Crystal; Space group; Case; Method; Remark; Result
monoclinic HfO2; P21/c; Mg on Hf's site, net spin 2 μB at charge +2 and 1 μB at charge +1; HISS; "the same atoms are lower as another defect; the host also self-traps holes; from an extrapolated curve; such barriers missed their lab check, and real ones can be far lower"; Marcus hole-capture barrier, q = +1 0.10 eV
β-silicon nitride; P63/m; Pd_Si, net spin 2 μB at charge -2 and 1 μB at charge -3; DD-r²SCAN; "other motions may carry the capture; such barriers missed their lab check, and real ones can be far lower"; Marcus activation energy for electron capture by the defect in charge state -2 0.34 eV
InGaZnO4 (IGZO); P2/m; S_O, with its cations ordered, on the O site with 1 Ga + 3 In neighbours at a mean 2.15 Å, net spin 1 μB at charge +5 and 0 μB at charge +4, in a metastable form at charge +4; HISS; "it has rearranged away from the named sites; one charge is never the lowest (negative U); an unsure charge correction; such barriers missed their lab check, and real ones can be far lower"; "Marcus activation energy for electron capture by the defect in charge state +5 0.48 eV; hole capture barrier Eb (classical, CCD, initial charge state q = +4) 0.07 eV; Marcus hole-capture barrier, q = +4 0.10 eV"
GaN (gallium(III) nitride); -; Si_N, net spin 1 μB at charge +4 and 0 μB at charge +3, in a metastable form at charge +4; r2SCAN meta-GGA; "it has rearranged away from the named sites; one charge is never the lowest (negative U); the same atoms are lower as another defect; an unsure charge correction; such barriers missed their lab check, and real ones can be far lower"; "Marcus activation energy for electron capture by the defect in charge state +4 1.08 eV; hole capture barrier Eb (classical, CCD, initial charge state q = +3) 0.09 eV; Marcus hole-capture barrier, q = +3 0.09 eV"
AlN (aluminum nitride); -; Ge_N, net spin 1 μB at charge +4 and 2 μB at charge +3; HISS; "one charge is never the lowest (negative U); an unsure charge correction; such barriers missed their lab check, and real ones can be far lower"; "Marcus activation energy for electron capture by the defect in charge state +4 2.39 eV; Marcus hole-capture barrier, q = +3 0.03 eV"
Si (silicon); -; Pd_Si, net spin 0 μB at charge 0 and 1 μB at charge -1; DD-r²SCAN; "the spin is unsure; the carrier changes its orbital on the way; such barriers missed their lab check, and real ones can be far lower"; Marcus activation energy for electron capture by the defect in charge state 0 0.04 eV
beta-gallium(III) oxide; C2/m; As_O, on the O site with 3 Ga neighbours at a mean 1.87 Å, net spin 1 μB at charge +2 and 0 μB at charge +1, in a metastable form at charge +2; HISS; "one charge is never the lowest (negative U); such barriers missed their lab check, and real ones can be far lower"; Marcus activation energy for electron capture by the defect in charge state +2 1.15 eV
α-aluminum oxide; -; Br_O, net spin 1 μB at charge +2 and 0 μB at charge +1, in a metastable form at charge +2; HSE06 hybrid DFT; "one charge is never the lowest (negative U); from an extrapolated curve; such barriers missed their lab check, and real ones can be far lower"; Marcus hole-capture barrier, q = +1 0.22 eV
GaAs (gallium(III) arsenide); -; Pt_Ga, net spin 0 μB at charge -1 and 1 μB at charge -2; DD-r²SCAN; "the spin is unsure; a lower electronic state was found; other motions may carry the capture; the carrier changes its orbital on the way; such barriers missed their lab check, and real ones can be far lower"; Marcus hole-capture barrier, q = -2 1.10 eV
4H-SiC; P63mc; vacancy of C next to a vacancy of C, on the quasi-cubic site of C and the quasi-cubic site of C, net spin 1 μB at charge +1 and 0 μB at charge 0; HISS; such barriers missed their lab check, and real ones can be far lower; "Marcus activation energy for electron capture by the defect in charge state +1 0.53 eV; Marcus hole-capture barrier, q = 0 0.93 eV"
Ge (germanium); -; V_Ge, net spin 0 μB at charge 0 and 1 μB at charge -1; HSE06 hybrid DFT; "the spin is unsure; the carrier changes its orbital on the way; such barriers missed their lab check, and real ones can be far lower"; "Marcus activation energy for electron capture by the defect in charge state 0 2.09 eV; Marcus hole-capture barrier, q = -1 0.24 eV"
zinc-blende SiGe; F-43m; interstitial B, an ordered alloy, net spin 0 μB at charge +1 and 1 μB at charge 0, in a metastable form at charge 0; HISS; "one charge is never the lowest (negative U); other motions may carry the capture; one vibration describes it poorly; from an extrapolated curve; such barriers missed their lab check, and real ones can be far lower"; Marcus hole-capture barrier, q = 0 0.01 eV
C; Fd-3m; Ni on C's site, net spin 1 μB at charge +1 and 2 μB at charge 0; HISS; "the spin is unsure; such barriers missed their lab check, and real ones can be far lower"; Marcus hole-capture barrier, q = 0 1.88 eV
bixbyite indium(III) oxide; Ia-3; S_O, net spin 0 μB at charge +2 and 1 μB at charge +1; DD-r²SCAN; "a lower electronic state was found; one charge is never the lowest (negative U); the host also self-traps holes; from an extrapolated curve; such barriers missed their lab check, and real ones can be far lower"; Marcus hole-capture barrier, q = +1 0.00 eV
alpha-quartz silicon dioxide; P3221; Os_Si, net spin 0 μB at charge 0 and 1 μB at charge -1, in a metastable form at charge -1; HSE06 hybrid DFT; "the spin is unsure; a lower electronic state was found; the carrier changes its orbital on the way; such barriers missed their lab check, and real ones can be far lower"; "Marcus activation energy for electron capture by the defect in charge state 0 0.09 eV; Marcus hole-capture barrier, q = -1 1.81 eV"
hexagonal La2O3; P-3m1; Mn on La's site, net spin 3 μB at charge +1 and 4 μB at charge 0, in a metastable form at charge 0; DD-r²SCAN; "one charge is never the lowest (negative U); the host also self-traps holes; such barriers missed their lab check, and real ones can be far lower"; Marcus hole-capture barrier, q = 0 0.03 eV
baddeleyite (zirconium dioxide); -; Rh_Zr, net spin 3 μB at charge +2 and 2 μB at charge +1; DD-r²SCAN; "the same atoms are lower as another defect; the carrier changes its orbital on the way; the host also self-traps holes; such barriers missed their lab check, and real ones can be far lower"; Marcus hole-capture barrier, q = +1 0.01 eV
HfSiO4 (hafnium orthosilicate); I41/amd; V_Hf, net spin 1 μB at charge -3 and 0 μB at charge -4; HISS; "one charge is never the lowest (negative U); the carrier changes its orbital on the way; such barriers missed their lab check, and real ones can be far lower"; Marcus hole-capture barrier, q = -4 0.17 eV
MgO (magnesia); -; P_O, net spin 0 μB at charge +5 and 1 μB at charge +4; r2SCAN meta-GGA; "it has rearranged away from the named sites; one charge is never the lowest (negative U); an unsure charge correction; the carrier changes its orbital on the way; one vibration describes it poorly; such barriers missed their lab check, and real ones can be far lower"; "Marcus activation energy for electron capture by the defect in charge state +5 0.45 eV; hole capture barrier Eb (classical, CCD, initial charge state q = +4) 0.56 eV; Marcus hole-capture barrier, q = +4 0.19 eV"